Crystal  Space group  Case  Theory  Remark  Result
Pd7Te  Fm-3m  -  r2SCAN meta-GGA  -  average DOS within approximately ±0.4 eV of the Fermi level 1.212 states/eV per atom
Yb2CN2O2  P-3m1  point defect B_C, substitution level 1/4  r2SCAN meta-GGA  doubtful  average DOS within approximately ±0.4 eV of the Fermi level 2.641 states/eV per atom
Si7C5  Pm  -  vdW-DF3-opt2  -  average DOS within approximately ±0.4 eV of the Fermi level 0.163 states/eV per atom
RhRu3Zr4  Amm2  -  HSE06 hybrid DFT  -  average DOS within approximately ±0.4 eV of the Fermi level 0.452 states/eV per atom
MoV2B4  Immm  -  SG4  -  average DOS within approximately ±0.4 eV of the Fermi level 0.415 states/eV per atom
MoNbTi  P3m1  point defect W_Mo, substitution level 1/9  vdW-DF2  -  average DOS within approximately ±0.4 eV of the Fermi level 1.174 states/eV per atom
SnZn3Pt4Ca2  P-4m2  -  r2SCAN meta-GGA  -  average DOS within approximately ±0.4 eV of the Fermi level 0.337 states/eV per atom
MnCu2SbS4  I-42m  -  GGA-PBEsol  -  average DOS within approximately ±0.4 eV of the Fermi level 0.332 states/eV per atom; near-E_F spin polarization 54.43 %; maximum atom-resolved spin moment 3.563 μB
CuZrGe2  P4/nmm  point defect Ag_Cu, substitution level 1/8  r2SCAN meta-GGA  -  average DOS within approximately ±0.4 eV of the Fermi level 0.369 states/eV per atom
Ta2HfK3O9  P-3m1  neutral point defect V_K (site 1 of 2), 45-atom host supercell  GGA-PBEsol  -  average DOS within approximately ±0.4 eV of the Fermi level 0.453 states/eV per atom
Al8Cu4Yb  Immm  neutral point defect V_Al (14-fold site), 26-atom host supercell  HSE06 hybrid DFT  -  average DOS within approximately ±0.4 eV of the Fermi level 0.219 states/eV per atom
In3Rh2La3  P31m  point defect Hg_In, substitution level 1/9  HSE06 hybrid DFT  -  average DOS within approximately ±0.4 eV of the Fermi level 0.572 states/eV per atom
Hf6C  P-31m  point defect Ge_C, substitution level 1/4  r²SCAN+SOC  -  average DOS within approximately ±0.4 eV of the Fermi level 0.751 states/eV per atom
Al2Rh6B  Fm-3m  -  r2SCAN meta-GGA  -  average DOS within approximately ±0.4 eV of the Fermi level 0.695 states/eV per atom
NbTi5Si6  Immm  As substituting for Si (site 1 of 3), 1 in 12  HSE06 hybrid DFT  -  average DOS within approximately ±0.4 eV of the Fermi level 0.398 states/eV per atom
TaNb2TiC4  P4/mmm  neutral point defect V_C (next to 2 Nb, 2 Ta and 2 Ti), 32-atom host supercell  HSEsol  -  average DOS within approximately ±0.4 eV of the Fermi level 0.270 states/eV per atom
Sn2CoZr6  P-62m  point defect Hf_Zr (13-fold site), substitution level 1/18  GGA-PBEsol  -  average DOS within approximately ±0.4 eV of the Fermi level 1.033 states/eV per atom
Ga3In4Sr  P4/mmm  neutral point defect In_Ga (8-fold site), 32-atom host supercell  BEEF-vdW  -  average DOS within approximately ±0.4 eV of the Fermi level 0.352 states/eV per atom
Sn4Pt4Ba3  I-43m  point defect Sb_Sn, doped with 12.5% antimony  HSE06 hybrid DFT  -  average DOS within approximately ±0.4 eV of the Fermi level 0.463 states/eV per atom
Ti2MnIr2CoAl2  P-4m2  Zn substituting for Mn, 1 in 4  r2SCAN meta-GGA  doubtful  average DOS within approximately ±0.4 eV of the Fermi level 0.322 states/eV per atom; near-E_F spin polarization 64.20 %; net magnetic moment of the simulation cell (spin only) 0.905 μB; maximum atom-resolved spin moment 3.453 μB
GaPdY2  P2_1/m  neutral point defect V_Pd, 32-atom host supercell  r2SCAN meta-GGA  -  average DOS within approximately ±0.4 eV of the Fermi level 0.650 states/eV per atom
Cu2YCa2  P4/mbm  -  vdW-DF-C09  -  average DOS within approximately ±0.4 eV of the Fermi level 0.774 states/eV per atom
Ca2PdAl3  R-3m  -  HLE17  -  average DOS within approximately ±0.4 eV of the Fermi level 0.499 states/eV per atom
Rh5Sr2Ge4  Fmmm  -  r²SCAN+SOC  -  average DOS within approximately ±0.4 eV of the Fermi level 0.380 states/eV per atom
Cu₃AsS₄  No. 215  boron on the copper site, 1 of 12 replaced  r2SCAN meta-GGA  -  average DOS within approximately ±0.4 eV of the Fermi level 0.350 states/eV per atom
Pt4SSe5Te2  P3m1  -  HSEsol  -  average DOS within approximately ±0.4 eV of the Fermi level 0.226 states/eV per atom
PdPbCs2Cl6  Fm-3m  -  HISS  doubtful: the cells may be in different spin or electronic states, so their differences needn't come from the stated change  average DOS within approximately ±0.4 eV of the Fermi level 0.330 states/eV per atom
Ga4ZnMg3  P-1  -  r²SCAN+D4  -  average DOS within approximately ±0.4 eV of the Fermi level 0.320 states/eV per atom
AuPt  P6_3/mmc  -  DFT-LDA  -  average DOS within approximately ±0.4 eV of the Fermi level 0.746 states/eV per atom
AgRuSc4  P4/mmm  neutral point defect V_Ag, 24-atom host supercell  optPBE-vdW  -  average DOS within approximately ±0.4 eV of the Fermi level 1.262 states/eV per atom
VIr3  Pm-3m  -  r2SCAN meta-GGA  -  average DOS within approximately ±0.4 eV of the Fermi level 0.567 states/eV per atom
GaPtIrMn  I-4m2  -  GGA-PBEsol  -  average DOS within approximately ±0.4 eV of the Fermi level 0.331 states/eV per atom; maximum atom-resolved spin moment 3.472 μB